At the r2SCAN+rVV10 level, the etch step *Mo + *Br → MoBr(g) (the Mo is an adatom, and takes Br from the terrace) on (110) surface of molybdenum carrying 0.9 Br per nm² on the terrace (surface area of 1.12 nm² per cell) shows a Bader charge of the reacting Br atom at the transition state of -0.58 e. According to r2SCAN+rVV10, the etch step *WBr + *Br → WBr2(g) (the W is an adatom, and takes Br from the terrace) on (110) surface of tungsten carrying 0.9 Br per nm² on the terrace (surface area of 1.13 nm² per cell) has a Bader charge of the reacting Br atom at the transition state of -0.56 e. At the r2SCAN+rVV10 level, the etch step HBr(g) → Br (on 3 Au) + H (on 1 Au) (HBr breaking its H-Br bond) on bare Au(111) surface (surface area of 1.16 nm² per cell) shows a Bader charge of the reacting Br atom at the transition state of -0.29 e and a Bader charge of the reacting H atom at the transition state of 0.15 e.